First-principles data

HISS gives Ga3 Y1 [Pm-3m, #221] a density of states within about 0.4 eV of the Fermi level of 0.364 states/eV per atom.

r2SCAN gives Co8 In1 Zr3 [P3m1, #156] (no spin) a density of states within about 0.4 eV of the Fermi level of 1.275 states/eV per atom and an energy relative to the ferromagnetic start of 190.6 meV per Co atom.